WC gives Ba4SeTe3 (Cmmm) a volume of 40.4 Å³ per atom.